Calculated properties

At the r²SCAN+D3(BJ) level, the (0001) facet of lanthanum lutetium oxide (LaLuO₃) [R3̄, no. 148] (d_slab = 10.2 Å) shows an ionization potential of 2.8 eV.
At the DFT (r2SCAN) level, a neutral Sb interstitial in InGaAl2Sb4 [P-42m] (32-atom cell, from the pure elements) (remark: doubtful: the cell, or its vacuum, may be too small for this result) shows a formation energy of 0.9 eV.